crystal, space group, system, theory, remark, initial-state Y 3d binding-energy shift from the perfect crystal (one atom 2.8 Å from the defect's centre) [eV], "initial-state Y 3d binding-energy shift from the perfect crystal (one atom 2.9 Å from the defect's centre, the lower in value of 2 sorts there) [eV]", "initial-state Y 3d binding-energy shift from the perfect crystal (one atom 2.9 Å from the defect's centre, the higher in value of 2 sorts there) [eV]", initial-state Y 3d binding-energy shift from the perfect crystal (one atom 4.6 Å from the defect's centre) [eV]
cubic yttrium oxide, Ia-3, "v_O-Si_Y associate, charge +3, on the Y site with 6 O at 2.25 to 2.33 Å", r2SCAN, "such values missed their lab check, which had only other elements", 1.15, 1.12, 1.29, 0.50